At the harmonic transition-state theory on r2SCAN+rVV10//rev-vdW-DF2 level, the reaction CCHCHCC* → CCHCHC* + C* on Ru(10-11) (remark: the same calculation in rev-vdW-DF2 missed its lab check on barriers) shows a 200 °C forward rate constant, log10(k/s⁻¹) of 5.7, a 300 °C forward rate constant, log10(k/s⁻¹) of 7.0, a 400 °C forward rate constant, log10(k/s⁻¹) of 7.9 and a base-10 logarithm of the per-site reverse rate constant in s⁻¹ at 300 °C and unit coverages of -5.0.